Task: estimate the HSE06 result for KTlO (C2/m, No. 12).
Answer: electronic permittivity 4.48, refractive index 2.12, birefringence 0.256, reflectance below the gap 0.128 and electronic polarisability 9.02 Å³ per formula unit

Q: What does HSE06 give for BiZrO$_4$ (P-1, No. 2)?
A: The electronic permittivity is 5.21, the refractive index is 2.28, the birefringence is 0.092, the reflectance below the gap is 0.153 and the electronic polarisability is 11.1 Å³ per formula unit.

Task: estimate the r2SCAN result for Na$_3$Ca$_3$GaP$_4$ (P6$_3$mc, No. 186).
Answer: electronic permittivity 6.70, ionic permittivity 7.70, refractive index 2.59, birefringence 0.126, reflectance below the gap 0.196 and electronic polarisability 39.8 Å³ per formula unit

Q: What does r2SCAN and r2SCAN+rVV10 give for α-mercury(II) iodide?
A: The electronic permittivity is 5.49, the refractive index is 2.34, the birefringence is 0.098, the reflectance below the gap is 0.161, the electronic polarisability is 17.3 Å³ per formula unit and the highest polar longitudinal frequency is 133 cm-1.
Experiment gives it a refractive index of 2.45 (at 589 nm, lower of two listed values) and a size of the birefringence of 0.293 (tetragonal, at 589 nm).

Task: estimate the HSE06 result for Ca(NH$_3$)$_2$(BH$_4$)$_2$ (calcium borohydride diammoniate) (Pbcn, No. 60).
Answer: electronic permittivity 2.49, refractive index 1.58, birefringence 0.019, reflectance below the gap 0.050 and electronic polarisability 12.2 Å³ per formula unit

Q: What does HSE06 give for W$_3$MoTe$_4$Se$_4$ (P3m1, No. 156)?
A: The electronic permittivity is 13.2, the refractive index is 3.63, the birefringence is 1.383, the reflectance below the gap is 0.322 and the electronic polarisability is 52.9 Å³ per formula unit.

Q: What does r2SCAN+U and HSE06 give for Li$_2$MnP$_4$O$_{12}$ (Pnma, No. 62) (remark: has imaginary modes)?
A: The electronic permittivity is 2.51, the refractive index is 1.58, the birefringence is 0.012, the reflectance below the gap is 0.051, the electronic polarisability is 17.7 Å³ per formula unit and the highest polar longitudinal frequency is 1344 cm-1.

Task: estimate the HSE06 result for Na$_2$Si$_2$S$_5$ (Cmcm, No. 63).
Answer: electronic permittivity 3.67, refractive index 1.92, birefringence 0.008, reflectance below the gap 0.099 and electronic polarisability 23.7 Å³ per formula unit